Calculations on orthorhombic TiSnS<sub>3</sub>Se [#44] with HSE06 hybrid DFT yield an electronic DOS in a window of about ±0.4 eV centered on the Fermi energy of 0.045 states/eV per atom.

With r2SCAN+SOC, we obtain for the Mg<sub>Sc</sub> defect in monoclinic ScTi<sub>2</sub>InC [#10] (site fraction 1/6) an electronic DOS in a window of about ±0.4 eV centered on the Fermi energy of 0.628 states/eV per atom.

Calculations on tetragonal Zr<sub>12</sub>PdIn<sub>3</sub> [#123] with WC yield an electronic DOS in a window of about ±0.4 eV centered on the Fermi energy of 1.049 states/eV per atom.

Calculations on the neutral Sn<sub>Cd</sub> defect (site 2 of 3) in rhombohedral Cd<sub>5</sub>Sn<sub>3</sub>Se<sub>8</sub> [#166] (32-site supercell, all Δμ = 0 relative to the elemental phases) with GAM (remark: doubtful: it includes the strain energy of another functional's geometry) yield an E<sub>form</sub> of 0.37 eV.

With optPBE-vdW, we obtain for the N<sub>As</sub> defect in chalcopyrite cadmium germanium diarsenide [#122] (site fraction 1/16) (remark: doubtful: it includes the strain energy of another functional's geometry) an energy of substitution of 1.06 eV.

Calculations on Ca2CdAsBi [Cmc21] with DFT (PBEsol) yield a min. optical phonon freq. at Γ (imag. as negative) of 40.49 1/cm.

Calculations on a neutral Cr-on-Sn antisite in Fe2CrCSn [P4/mmm] (30-atom cell) with mBEEF yield an electronic DOS in a window of about ±0.4 eV centered on the Fermi energy of 0.726 states/eV per atom, a spin polarization near the Fermi level of -17.44 %, a total magnetization of the cell of 43.13 μB and a largest local magnetic moment (spin contribution) of 2.970 μB.

With HSE06+SOC, we obtain for Be substituting for Te in InSiTe3 [P-31m] (1 in 18) a calculated widest band gap in the vicinity of the Fermi level of 0.504 eV and a calculated HOMO-LUMO gap of 0.504 eV.